First-principles data

We ran CCSD(T)//ωB97X-D3(BJ) on gaseous SiH(OSiH3) (name: hydrido(siloxo)silicon) (remark: not checked against measurements) and found that its vertical ionization energy is 9.05 eV, its adiabatic ionization energy is 8.42 eV, its vertical electron affinity is 0.40 eV, its adiabatic electron affinity is 0.67 eV and its anion vertical detachment energy is 0.90 eV.

When wurtzite Al<sub>0.75</sub>Sc<sub>0.25</sub>N:Zr with 6.25% cation-site substitution and 2.08% of cation sites vacant for charge compensation ((0001) film, biaxial strain ε = -3%, one quasi-random cation arrangement in an Al<sub>32</sub>Sc<sub>12</sub>Zr<sub>3</sub>N<sub>48</sub> cell) is calculated with DFT (r2SCAN) (remark: not checked against measurements), the static permittivity perpendicular to c (at fixed strain) is 9.46 and the static permittivity along c (at fixed strain) is 13.20.